{"compound": "SiO2/4H-SiC (polar faces, model 3)", "system": "Si atom (bonded to 1 H at 1.81 Å and 3 C at 1.84 to 1.86 Å; bonded to the added H; 5.9 Å into the 4H-SiC from the interface at the Si face (0001) of 4H-SiC) at interstitial H (charge +1; 4.5 Å into the 4H-SiC from the interface at the Si face (0001) of 4H-SiC) in a stack", "method": "r2SCAN ΔSCF on HSE06 geometries", "remark": "atoms' shifts narrowly missed their lab check; one small model of the interface; the frozen core made Si's shifts 12% too large in test molecules", "Si 2p BE shift (reference: mean peak position inside defect-free 4H-SiC) [eV]": 1.04}
{"compound": "additional gallium atom in the amorphous LaAlO3 matrix", "system": "+3 charge state, Fermi level at the middle of the gap, averaged over supercells using the most stable site in each", "method": "HSE06 on r2SCAN geometries", "remark": "not checked against measurements; a learned potential made the glass; the glass settled further in some cells", "incorporation energy relative to an isolated Ga atom [eV]": -3.13}
{"compound": "gas-phase dissociative electron attachment e⁻ + SiPhCl3 → SiPhCl2 + Cl⁻", "method": "CCSD(T)//ωB97X-D3(BJ)", "remark": "not checked against measurements", "minimum energy thermochemically required for the reaction at 0 K [eV]": 1.22}
{"compound": "the aqueous conversion of [Ce(C4H5NO4)(H2O)6]⁺ (tricapped trigonal prismatic, doublet, ligand bound by 1 amine N and 2 carboxyl O) to [Ce(C4H6NO4)(OH)(H2O)5]⁺ (capped octahedral, doublet, ligand bound by 1 carboxyl O, protonated at amine N)", "system": "balanced by liquid water; ligand, in any protonation state: iminodiacetate", "method": "LC-ωPBE-D3(BJ)/SMD//B3LYP-D4 with no outer waters", "remark": "not checked against measurements; a structure keeps a stray imaginary mode", "standard free energy change ΔG° at 25 °C [kJ/mol]": 37.8}
{"compound": "4H-SiC", "space_group": "P63mc", "system": "Ir on Si's site, 4H polytype, charge -1, spin 1, on the hexagonal site of Si, about Cs symmetry, nucleus: Si with 4 C at 1.85 to 1.90 Å, 3.08 Å from the atom with the most spin, mean of 2 alike", "method": "DD-PBE0 on HSE06 geometries", "remark": "the ground state is unsure", "net unpaired spin inside the atomic Voronoi polyhedron [electrons]": 0.040}
{"compound": "Ge4Se3S", "space_group": "P-1", "system": "Pt on Ge's site, an ordered alloy, on the 2i site with 1 S + 2 Se neighbours at a mean 2.53 Å", "method": "DD-RSH-CAM", "shortest Pt–Se separation, defect charge -2 [angstrom]": 2.47, "Pt displacement from the ideal lattice site, charge state -2 [angstrom]": 0.97}
{"compound": "the aqueous cleavage of the Ga-N bond of Ga(OH)2(H2O)-NHGa(OH)2(H2O) (a cluster model of GaN) by H2O2 (keeping its O-O bond)", "system": "3 further explicit waters, etchant at 1 mol/L, a path on which the metal first binds the new group", "method": "PBE0-D3(BJ)/SMD//B3LYP-D4", "remark": "this method missed its lab check; the metal has fewer neighbors than in many solids, so may react far more easily than its film; the metal may hold too few waters; ωB97M-V's barriers on metals are below measured ones; forms with a further bridge, which can be much lower, were left out", "log₁₀(k_TST/s⁻¹) per bond (25 °C, [etchant] = 1 M)": -0.5}
{"compound": "Pd segregated at the Σ9 (114)[1-10] symmetric tilt grain boundary in fcc Cu", "system": "most energetically favourable site, 1 impurity atom per 1.08 nm²", "method": "r²SCAN", "shortest Pd-Cu distance from the solute [angstrom]": 2.58, "net Bader charge of the Pd solute [e]": -0.36, "Voronoi volume of the Pd solute [Å^3]": 13.2}
{"compound": "gaseous SiH2(OH)", "system": "name: dihydrido(hydroxo)silicon", "method": "G0W0@ωB97X-D3(BJ)//ωB97X-D3(BJ)", "remark": "not checked against measurements", "binding energy of occupied level 7 counted down from the HOMO, degenerate levels counted once [eV]": 14.2, "binding energy of occupied level 8 counted down from the HOMO, degenerate levels counted once [eV]": 15.9, "binding energy of occupied level 9 counted down from the HOMO, degenerate levels counted once [eV]": 16.4, "binding energy of occupied level 10 counted down from the HOMO, degenerate levels counted once [eV]": 19.1, "binding energy of occupied level 11 counted down from the HOMO, degenerate levels counted once [eV]": 19.3, "binding energy of occupied level 12 counted down from the HOMO, degenerate levels counted once [eV]": 31.7}
{"compound": "CF2 adsorbed on OH-terminated Si(111), with one OH on each top Si atom", "system": "undissociated, 0.87 molecules/nm²", "method": "r2SCAN+rVV10", "remark": "not checked against measurements; an idealized termination; at best metastable, as a reacted form is lower in r2SCAN+rVV10", "adsorption energy (negative if bound) [eV]": -0.46}
{"compound": "Mo(110), with half a layer of O in threefold hollows (2×1), then modified (added F: 7.2 per nm²)", "system": "recoil ejection of F from the surface, individual trajectory of fluorine recoiling perpendicularly outward from 0.02 Å below the slab's highest atom, initial kinetic energy 5.287 eV, 3 F–Mo bonds to the surface, 0 K, 1.12 nm² cell", "method": "r2SCAN molecular dynamics", "restoring force on the fluorine atom at t = 7.6 fs [eV/Å]": 2.97, "restoring force on the fluorine atom at t = 16.56 fs [eV/Å]": 2.55, "restoring force on the fluorine atom at t = 25.85 fs [eV/Å]": 1.82, "restoring force on the fluorine atom at t = 39.94 fs [eV/Å]": 0.74, "restoring force on the fluorine atom at t = 56.84 fs [eV/Å]": 0.29}
{"compound": "Al2O3/GaN(0001) stack", "system": "Al atom (bonded to 1 H at 1.67 Å and 4 O at 1.82 to 1.93 Å; bonded to the added H; 2.0 Å into the amorphous Al2O3 from the interface at the Ga face (0001) of GaN) at an O vacancy with added 2 H (charge 0; 0.7 Å into the amorphous Al2O3 from the interface at the Ga face (0001) of GaN) in a stack", "method": "r2SCAN ΔSCF on HSE06 geometries", "remark": "atoms' shifts narrowly missed their lab check; one small model of the interface; the glass has partly ordered; the frozen core made Al's shifts 12% off in test molecules", "Al 2p core-level shift (CLS) referenced to the same atom in the defect-free cell [eV]": -0.13}
{"compound": "Ir", "space_group": "Fm-3m, cubic", "system": "Mo randomly substituted for Ir, c = 2.9/100 per lattice site, no phonons, direction-averaged", "method": "LDA + Kubo-Greenwood on PBEsol geometries", "remark": "spin-orbit coupling, which is left out, would probably raise it", "electrical resistivity in the T → 0 limit [μΩ-cm]": 5.1, "ρ_res/c (c = defect concentration) [μΩ cm per % of sites]": 1.8}
{"compound": "OH-terminated m-ZrO2(-111) (4.5 bridging OH nm⁻²)", "system": "C atom (bonded to 2 H, N and C) of intact adsorbed (3-aminopropyl)triethoxysilane, areal coverage of 0.75 per square nanometer", "method": "r2SCAN on r2SCAN+rVV10 geometries", "remark": "a bond of the surface opens", "ground-state Bader charge of C [e]": 0.36, "Bader charge of C with the core hole (hole charge included) [e]": -0.76, "Bader electrons gained by the adsorbate upon core-hole creation (overestimates the charge transfer)": 0.13}
{"compound": "amorphous InZnO_x (In/Zn = 1/1)", "system": "Zn atom (bonded to 4 O at 1.94 to 2.10 Å), undefected host, quenched structure no. 5", "method": "r²SCAN", "remark": "such values missed their lab check; a learned potential made the glass", "⁶⁷Zn quadrupolar coupling constant C_Q [MHz]": 19.6, "electric field gradient asymmetry parameter": 0.20}
{"compound": "chlorinated monoclinic HfO2(-111), with 9.2 Cl per nm²", "system": "ligand transfer Cl* + Si(CH3)3(NMe2) → NMe2* + SiCl(CH3)3, which hands NMe2 to a top Hf atom (originally bonded to 4 O and 3 Cl), 1.31 nm² cell", "method": "HSE06-D3(BJ)//r2SCAN+rVV10", "remark": "not checked against measurements; a far lower form of the product probably exists; includes the strain of a crowded layer", "energy of reaction from the isolated reactants to the adsorbed products, without desorption [eV]": 0.95}
{"compound": "magnesium zinc selenide MgZnSe2", "space_group": "P-4m2, tetragonal", "system": "substitutional bismuth on the selenium site, chemically ordered alloy", "method": "DD-RSH-CAM", "remark": "this method missed its lab check on levels", "300 K emission peak width (FWHM) for capture of a VBM hole by the -1 charge state [eV]": 0.40}
{"compound": "isolated Hf atom on defective free-standing ML GaSe (one V_Se, upper face)", "method": "RPBE on r2SCAN+rVV10 geometries", "remark": "not checked against measurements; the highest hop lies on one face, not in the crossing; assumes that the spin changes freely; leaving the opening costs more; a lower state that displaces an atom of the sheet isn't counted", "penetration barrier through the sheet from the most stable site [eV]": 2.17}
{"compound": "amorphous SiO2 bearing 4.1 OH groups per square nanometer", "system": "C atom (in a molecule with no bond to the surface; bonded to 2 H and 2 C; one of 2 alike) of intact adsorbed BuNH2, areal coverage of 0.69 per square nanometer", "method": "r2SCAN ΔSCF on r2SCAN+rVV10 geometries", "remark": "not checked against measurements; one small patch, and a learned potential made the glass; the surface is metastable, as it has a lower form", "core-level C 1s binding-energy shift (relative to C bonded to 2 H and 2 C in gaseous BuNH2, a mean over 2 such atoms) [eV]": -0.61, "initial-state part of the C 1s shift (relative to C bonded to 2 H and 2 C in gaseous BuNH2, a mean over 2 such atoms) [eV]": 0.16, "final-state (screening) part of the C 1s shift (relative to C bonded to 2 H and 2 C in gaseous BuNH2, a mean over 2 such atoms) [eV]": -0.77}
{"compound": "the aqueous cleavage of the Si-H bond of Si(SiH3)F2-H (a cluster model of silicon) by OH⁻ with N(CH3)4⁺", "system": "3 further explicit waters, etchant at 1 mol/L, its parts already together, associative path", "method": "ωB97M-V/SMD//B3LYP-D4", "remark": "this method missed its lab check; no saddle was found, so a constrained structure stands in for it; in ωB97M-V/SMD it lies below a neighboring minimum, so is no barrier from that side", "ΔG of TS2 vs. separated reactants (Si–H cleavage, 25 °C) [kJ/mol]": -0.2}
{"compound": "amorphous InGaO_x (In/Ga = 2/1)", "system": "Ga atom (with a share of the trapped electrons; neighbours O at 1.82, 1.86, 1.92 and 1.94 Å; nearest metal In at 3.01 Å; 1.99 Å from the defect) at an O vacancy (charge 0; the missing O was bonded to 1 In and 2 Ga; nearest metals Ga at 1.7 Å, Ga at 2.0 Å, In at 2.4 Å, In at 2.9 Å and Ga at 3.7 Å)", "method": "HSE06 ΔSCF on r2SCAN geometries", "remark": "not checked against measurements; a learned potential made the glass; it may ionize in a larger cell", "core-electron binding energy shift ΔCEBE of Ga 2p from the Ga mean in the defect-free film [eV]": -0.10}
{"compound": "RuO2", "space_group": "P42/mnm", "system": "He trapped at a vacancy of O, He next to 3 Ru and 1 O, including the vacancy's formation, He taken from He gas, removed O referred to the pure element", "method": "RPBE on rescaled r2SCAN geometries", "remark": "not checked against measurements; run without spin, though r2SCAN would give the crystal moments", "heat of solution without zero-point correction [eV]": 4.19}
{"compound": "aqueous Si–Ge oxidation reaction between H2O2 and the SiH2(GeH3)–GeH3 molecular cluster model of SiGe", "system": "etchant conc. 1 M, 6 added explicit waters, alternate to the lowest path located, single-step oxidation mechanism", "method": "LC-ωPBE-D3(BJ)/SMD//B3LYP-D4", "remark": "this method missed its lab check; a structure keeps a stray imaginary mode; ωB97M-V's barriers for Ge and SiGe are far above those from measured etch rates", "ΔG‡ at 25 °C (maximum rise in G from the reactants or any prior minimum) [kJ/mol]": 153.1}
{"compound": "substitutional C at the N site in an amorphous HfO2 stack between TiN(001) electrodes with 5.2 extra O/nm²", "system": "interface 1, electrode-side interfacial plane, coordination 1 Hf + 5 Ti, 8.6×10^13 cm^-2", "method": "HSE", "remark": "one site in one model; only its sign was checked against measurements", "change in electron barrier height, ΔΦB,n (positive = higher EWF) [eV]": 0.09}
{"compound": "near-interface C_O plus H in an a-HfO2/a-In3GaZn2O8 stack", "system": "d_int = 2.5 Å (in a-In3GaZn2O8, from interface #1)", "method": "HISS", "remark": "one site in one model; a metastable level in HSE06; the glass itself may hold the carrier; the passivant doesn't stay bonded at the defect; includes a wider rearrangement of the stack; its depth differs with its charge; the same calculation in HSE06 missed its lab check", "thermodynamic charge-state transition energy (+4/+3) measured from the valence band top of amorphous In3GaZn2O8 [eV]": 2.37}
{"compound": "AlClF* → AlF* + Cl* on Al/Ru-terminated RuAl(110)", "method": "r2SCAN+rVV10//rev-vdW-DF2", "remark": "this method puts whole depositions too far uphill; the slab's lower magnetic state isn't used", "reaction energy for separately adsorbed reactants and products [eV]": -0.18}
{"compound": "YF3(010) facet", "system": "reaction Y* + 3 F* + 3 HCOOH(g) → Y vacancy + Y(HCOO)3(g) + 3 HF(g) at a top Y atom (originally bonded to 8 F), 1.66 nm² supercell", "method": "RPBE//r2SCAN+rVV10", "remark": "r2SCAN+rVV10 missed its lab check on which materials etch", "overall ΔE per removed atom [eV]": 3.44}
{"compound": "In_Mo in MoSi2(10-11) (hexagonal, Si termination, site depth 2.4 Å)", "method": "rev-vdW-DF2", "remark": "metastable, as a structure with a displaced host atom lies over 1 eV lower", "In height above the topmost atoms of the clean surface [angstrom]": -2.23, "In offset from the lattice site [angstrom]": 0.18, "minimum In–Si interatomic distance [angstrom]": 2.68, "minimum In–Mo interatomic distance [angstrom]": 3.08, "In Bader charge [e]": 0.37, "largest atomic displacement in the host lattice [angstrom]": 0.53}
{"compound": "Nb adatom at a close-packed Ta(110) step", "method": "GGA-PBEsol", "remark": "the same calculation in r2SCAN+rVV10 missed its lab check on metal adatoms", "adatom adsorption energy at the lower step edge, referenced to the isolated atom (negative if bound) [eV]": -7.600}
{"compound": "the reaction Ru(Me-amd)2(CO)2* → Ru(Me-amd)2(CO)* + CO* on Ru(0001) precovered with 23.9 B per nm²", "system": "1.59 nm² cell, Me-amd: N,N'-dimethylacetamidinate", "method": "optB88-vdW//rev-vdW-DF2", "remark": "the same calculation in rev-vdW-DF2 missed its lab check on clean surfaces' barriers; the surface itself rearranges; the barrier may be too high, as the path starts above the reactants' lowest state; the search may have missed a lower arrangement of the layer", "activation energy (Ea) relative to the adsorbed reactant state [eV]": 2.83}
{"compound": "single Mo adatom on the W_0.75Ge_0.25 top layer of W(110)", "method": "transition-state theory on RPBE", "remark": "not checked against measurements; the adatom is metastable, as it's lower once it enters or rearranges the surface; the added element's arrangement is assumed; the prefactor is assumed, and may be tenfold off", "hop frequency per pathway in the easiest direction at 25 °C [s⁻¹]": 0.012, "hop frequency per pathway in the easiest direction at 100 °C [s⁻¹]": 13, "hop frequency per pathway in the easiest direction at 250 °C [s⁻¹]": 44000, "hop frequency per pathway in the easiest direction at 400 °C [s⁻¹]": 4.2e+06}
{"compound": "Ge", "system": "substitutional indium complexed with substitutional indium, spin state with total moment 1 μB for defect charge -1 and 0 μB for defect charge -2", "method": "HISS", "remark": "the pair isn't bound at some charges; this method missed its lab check", "double acceptor level (−/2−) above Ev [eV]": 0.74, "double acceptor level (−/2−) below Ec [eV]": 0.32}